Computed values

At the ωB97M-V//ωB97X-D3(BJ) level, gaseous [AlI3]2 (name: aluminium triiodide dimer) shows an I 5p character of the excess-electron orbital in the rearranged anion of 55 %, an Al 3p character of the excess-electron orbital in the rearranged anion of 23 %, an Al 3s character of the excess-electron orbital in the rearranged anion of 12 %, a fraction of the rearranged anion's excess-electron orbital lying outside the occupied free-atom shells of 9 % and a root-mean-square (RMS) radius of the attached electron's orbital in the structurally rearranged anion of 2.7 Å.